## amorphous SiO2 surface with an OH density of 4.1 nm⁻², (diisopropylamino)silane adsorbed, simulation cell cross-section 1.45 nm²
transition-state theory on HSE06-D3(BJ)//r2SCAN+rVV10 results
remark: not checked against measurements; one patch of a glass that a learned potential made; the reference surface relaxed to a lower form; the slab has a lower form
Arrhenius activation energy of molecular desorption (250 °C): 1.05 eV
log10 of the rate constant of molecular desorption in s⁻¹ (150 °C): 6.9
log10 of the rate constant of molecular desorption in s⁻¹ (250 °C): 9.3
log10 of the rate constant of molecular desorption in s⁻¹ (350 °C): 10.9
log10 of the rate constant of molecular desorption in s⁻¹ (450 °C): 12.1